Computed values

1. a-InGaO (In:Ga = 1:5), O atom (neighbours Ga at 1.84 Å (which has 4 O), Ga at 1.98 Å (3 O), In at 2.22 Å (6 O); 3.14 Å from the defect) at an O vacancy (charge 0; the missing O was bonded to 1 In and 2 Ga; nearest metals In at 1.8 Å, Ga at 1.8 Å, Ga at 3.0 Å, Ga at 3.1 Å and Ga at 3.5 Å), broadening width 1 eV, energies corrected to reproduce the experimental peak in ZnO: r²SCAN with a full core hole (remark: not checked against measurements; a learned potential made the glass) oxygen K-edge photoabsorption cross section at peak 1 of 3 1.12 Mb, O K-edge XAS peak cross-section (peak 2 of 3) 0.76 Mb, O K-edge absorption cross section at the 3rd of 3 peaks 0.45 Mb
2. low-density non-crystalline InGaZnO4 (mass density 5.53 g/cm³), O atom (neighbours Ga at 1.83 Å (which has 4 O), Zn at 1.91 Å (4 O), Zn at 1.97 Å (4 O); 2.53 Å from the defect) at an O vacancy (charge 0; the missing O was bonded to 2 In and 2 Zn; nearest metals In at 1.6 Å, In at 1.9 Å, Zn at 2.4 Å, Zn at 3.1 Å and Ga at 3.6 Å), broadening width 1 eV, energies corrected to reproduce the experimental peak in ZnO: r²SCAN with a full core hole (remark: not checked against measurements; a learned potential made the glass) cross-section at the top of the only O K-edge NEXAFS peak 1.39 Mb
3. a-InZnO (In:Zn = 1:2), O atom (of a hydroxyl; neighbours Zn at 2.04 Å (which has 4 O), In at 2.16 Å (6 O), Zn at 2.20 Å (5 O); H at 0.974 Å; 0.97 Å from the defect) at interstitial H (charge +1; as a hydroxyl; nearest metals Zn at 2.4 Å, Zn at 2.5 Å, Zn at 2.5 Å, In at 2.6 Å and Zn at 2.6 Å), broadening width 1 eV, energies corrected to reproduce the experimental peak in ZnO: r²SCAN with half a core hole (remark: not checked against measurements; a learned potential made the glass) oxygen K-edge photoabsorption cross section at peak 1 of 2 1.45 Mb, O K-edge XAS peak cross-section (peak 2 of 2) 0.96 Mb
4. amorphous oxide with a metal composition of In:Ga:Zn = 3:2:1, O atom (neighbours Ga at 1.84 Å (which has 4 O), In at 2.04 Å (6 O), In at 2.28 Å (6 O)), quenched structure 1, no defects, broadening of 1 eV, energy axis shifted so the ZnO peak matches experiment: r²SCAN with half a core hole (remark: not checked against measurements; a learned potential made the glass) oxygen K-edge photoabsorption cross section at peak 1 of 2 0.92 Mb, O K-edge XAS peak cross-section (peak 2 of 2) 1.06 Mb